Computed values

TM gives Ni5GeSi (P4/mmm) a DOS within ~0.2 eV of E_F of 0.274 states/eV per atom.
GGA-PBEsol gives InSbF6 (C2/m, #12) (remark: doubtful) a m_e* of 0.54 m_0.
M06-SX predicts that Pb2ZnO2Br2 (C2/m) has a calculated VBM–CBM gap of 3.48 eV.
MS2 gives Al5N2Sb3 (Imm2, #44) (remark: doubtful: it includes the strain energy of another functional's geometry) a formation energy from the elements of -0.37 eV/atom.
vdW-DF-cx gives AgLaSrGe (F-43m, #216) (remark: doubtful) a DOS within ~0.2 eV of E_F of 0.455 states/eV per atom and an average Fermi velocity of 3.362 10⁵ m/s.
PBEsol+SOC gives PdCo5 (P-3m1, #164) (under an applied pressure of 5 GPa) a calculated VBM–CBM gap of 0.00 eV.
PET-OMat-S (machine-learned potential) gives La2ZrTiGe2 (Immm) (remark: without LO-TO splitting) a highest optical phonon frequency at Γ of 219 cm⁻¹.
LDA gives AgHSe (Aem2) a lowest zone-centre optic mode frequency (negative when imaginary) of 33.21 cm⁻¹.
r²SCAN+SOC predicts that GaAuZr (P63mc, #186) has a DOS within ~0.2 eV of E_F of 0.282 states/eV per atom.
SevenNet-l3i5 (machine-learned potential) gives Ba2IrBiO6 (P-1) a lowest zone-centre optic mode frequency (negative when imaginary) of 51.80 cm⁻¹.
HSE06 gives Mn4Fe (I4/m, #87) (under an applied pressure of 8 GPa) (remark: doubtful: the run may have ended in a false, metastable or unconverged electronic or spin state) a calculated VBM–CBM gap of 0.00 eV.
r²SCAN gives ZnCd2MgSO3 (Pm, #6) (-0.8% axial strain in the [010] direction) an atomic volume of 15.7 Å³/atom.
HSE06 gives ordered Mg0.6Cd0.4Se (I-4m2, #119) an atomic volume of 27.4 Å³/atom.
MACE-MPA-0 (machine-learned potential) gives Nb2W3C2N3 (P-6m2) a lowest zone-centre optic mode frequency (negative when imaginary) of 53.52 cm⁻¹.
r²SCAN gives HgBaAsH (P4/nmm, #129) an atomic volume of 23.1 Å³/atom.
HSE06 predicts that SnScTe (P4/nmm, #129) (under an applied pressure of 1 GPa) has a calculated VBM–CBM gap of 0.00 eV.